{"formula": "C", "sg": "Fd-3m", "case": "I on C's site", "xc": "HSE", "d_NN(I–C) at q = +2 [angstrom]": 1.90, "off-center distance of the I dopant, charge state +2 [angstrom]": 0.15, "d_NN(I–C) at q = +1 [angstrom]": 1.91, "off-center distance of the I dopant, charge state +1 [angstrom]": 0.28}